formula; symmetry; theory; ΔE_valley (VBM, HSE06) [meV]; HSE06 lowest direct band gap minus fundamental band gap, both including spin–orbit coupling [eV]
cubic Ga4As3P; P-43m; HSE06 with spin-orbit coupling; 0.000; 0.00